We ran HSE06 ΔSCF on r2SCAN+rVV10 geometries on a C atom (bonded to 3 H and O; one of 4 alike) of intact adsorbed Ti(OMe)4 on a-HfO2 functionalized with OH at 6.7 groups/nm² (coverage 0.84 per nm²) (remark: its lab check passed, but had no case like this; one small patch, and a learned potential made the glass; a bond of the surface opens) and found that its core-level C 1s binding energy (from the vacuum level of the adsorbate-free surface, calibrated to one measured line) is 290.66 eV.